Simulation summary

MgZnGeO4 in No. 74, ε_[100] = +2%, uniaxial
functional: DFT-PBEsol
strain energy: 2.820 meV/atom
uniaxial tensile stress (negative in compression): 4.337 GPa

Au2Ag7Sn3 in No. 38, sheared by +1.2% between the [010] and [100] axes
functional: PET-OMAD-S (machine-learned potential)
strain energy: 0.054 meV/atom
stress in shear: 0.118 GPa